Calculated properties

## triclinic Mg2FeTeO6 (P1, No. 1)
r²SCAN+U results
rms vibrational amplitude of Te in the a direction at 298 K: 0.052 Å
rms displacement of Te along the b axis at 298 K: 0.053 Å
√⟨u_c²⟩ of Te at 298 K: 0.056 Å
rms vibrational amplitude of O in the a direction at 298 K: 0.072 Å
rms displacement of O along the b axis at 298 K: 0.073 Å
√⟨u_c²⟩ of O at 298 K: 0.077 Å

## CsGdMnSe3 (Cmcm), at 300 K
r²SCAN+rVV10 results
50% thermal conductivity accumulation frequency at 100 nm grain size: 50 cm⁻¹
90% thermal conductivity accumulation frequency at 100 nm grain size: 140 cm⁻¹

## triclinic CuNb2O6 (copper niobium oxide) (P-1, No. 2)
r2SCAN results
distance to the convex hull: 31 meV/atom
cohesive energy per atom: 6.14 eV per atom
density: 5.13 g/cm³
measured: CuNb2O6 (phase not stated): density = 5.6 g/cm³

## rhombohedral Ca3N2 (calcium nitride) (R-3c, No. 167), absolute temperature 600 K
r2SCAN results
ω at 50% κph accumulation: 81 cm⁻¹
ω at 90% κph accumulation: 245 cm⁻¹